Simulation summary

Compound, Space group, Theory, Volume per atom [Å^3/atom]
tetragonal LaPd₂Ge₂, I4/mmm, PET-OMat-S (machine-learned potential), 20